SrGeO3 (space group Pm-3m), electrons by r2SCAN with spin–orbit coupling (remark: The undoped crystal's own electrons and holes change the coefficient by 10 μV/K or more up to 10¹⁸ per cm³ at 900 K, and the second set's often at heavier doping and lower temperature too. Those values hang on the gap, and on giving electrons and holes the same relaxation time. r2SCAN usually makes a gap too narrow. HSE06 gives these bands a gap of 2.01 eV) => highest power factor normalised by the relaxation time at 300 K 1.7 ×10¹⁰ W/(m K² s), highest power factor normalised by the relaxation time at 600 K 4.8 ×10¹⁰ W/(m K² s), highest power factor normalised by the relaxation time at 900 K 8.8 ×10¹⁰ W/(m K² s)
K2PtC2 (space group P-3m1), electrons by HSE06 with spin–orbit coupling => highest power factor normalised by the relaxation time at 300 K 10 ×10¹⁰ W/(m K² s), highest power factor normalised by the relaxation time at 600 K 29 ×10¹⁰ W/(m K² s), highest power factor normalised by the relaxation time at 900 K 49 ×10¹⁰ W/(m K² s)
orthorhombic ZrGeSe3S (space group Cmc21, orthorhombic), p-type transport by HSE06 with spin–orbit coupling => highest power factor normalised by the relaxation time at 300 K 3.4 ×10¹⁰ W/(m K² s), highest power factor normalised by the relaxation time at 600 K 8.9 ×10¹⁰ W/(m K² s), highest power factor normalised by the relaxation time at 900 K 15 ×10¹⁰ W/(m K² s)
palmierite-type Sr<sub>3</sub>V<sub>2</sub>O<sub>8</sub>, p-type transport by HSE06 with spin–orbit coupling => highest power factor normalised by the relaxation time at 300 K 27 ×10¹⁰ W/(m K² s), highest power factor normalised by the relaxation time at 600 K 40 ×10¹⁰ W/(m K² s), highest power factor normalised by the relaxation time at 900 K 41 ×10¹⁰ W/(m K² s)
Li<sub>2</sub>O<sub>2</sub> (space group C2/m), p-type transport by HSE06 with spin–orbit coupling => highest power factor normalised by the relaxation time at 300 K 18 ×10¹⁰ W/(m K² s), highest power factor normalised by the relaxation time at 600 K 52 ×10¹⁰ W/(m K² s), highest power factor normalised by the relaxation time at 900 K 73 ×10¹⁰ W/(m K² s)
Ca3Rh(CN)3 (space group P63/m), holes by r2SCAN with spin–orbit coupling (remark: The undoped crystal's own electrons and holes change the coefficient by 10 μV/K or more up to 10¹⁸ per cm³ at 600 K and up to 10¹⁹ at 900 K, and the second set's often at heavier doping and lower temperature too. Those values, of which some even have their sign reversed, hang on the gap, and on giving electrons and holes the same relaxation time. r2SCAN usually makes a gap too narrow. HSE06 gives these bands a gap of 1.29 eV) => highest power factor normalised by the relaxation time at 300 K 27 ×10¹⁰ W/(m K² s), highest power factor normalised by the relaxation time at 600 K 28 ×10¹⁰ W/(m K² s), highest power factor normalised by the relaxation time at 900 K 24 ×10¹⁰ W/(m K² s)
Sr<sub>2</sub>CdAs<sub>2</sub> (space group Cmc2<sub>1</sub>), p-type transport by r2SCAN with spin–orbit coupling (remark: The undoped crystal's own electrons and holes change the coefficient by 10 μV/K or more up to 10¹⁸ per cm³ at 900 K, and the second set's often at heavier doping and lower temperature too. Those values hang on the gap, and on giving electrons and holes the same relaxation time. r2SCAN usually makes a gap too narrow. HSE06 gives these bands a gap of 1.19 eV) => maximum PF/τ at 300 K with a Seebeck coefficient of at least 100 μV/K in magnitude 3.9 ×10¹⁰ W/(m K² s)
BaMgF<sub>4</sub> (space group Cmc2<sub>1</sub>), free carriers (electrons) by r2SCAN with spin–orbit coupling => highest power factor normalised by the relaxation time at 300 K 3.1 ×10¹⁰ W/(m K² s), highest power factor normalised by the relaxation time at 600 K 8.4 ×10¹⁰ W/(m K² s), highest power factor normalised by the relaxation time at 900 K 15 ×10¹⁰ W/(m K² s)